Calculated properties

1. Sc3GaAl3Ge2 (P-62m, No. 189): r2SCAN meta-GGA formation enthalpy -0.6 eV/atom
2. TlNbO4 (P2/c, No. 13): DFT-LDA (remark: doubtful: it includes the strain energy of another functional's geometry) formation enthalpy -2.2 eV/atom
3. TiPt2S5Se (P3m1, No. 156): TM (remark: doubtful: it includes the strain energy of another functional's geometry) formation enthalpy -0.7 eV/atom
4. SrLaPSe (R3m, No. 160): r2SCAN meta-GGA formation enthalpy -2.0 eV/atom